| Formula | Symmetry | Theory | net magnetic moment μ [μB per atom] |
|---|---|---|---|
| Ta6VFe | I4/mmm | DFT (r2SCAN) | 0.2 |